tetragonal Li₂ZnCdAs₂ in P-4m2 / r²SCANh (remark: doubtful: it includes the strain energy of another functional's geometry) / mixing energy relative to LiZnAs and LiCdAs in the F-43m structure 9.460 meV atom⁻¹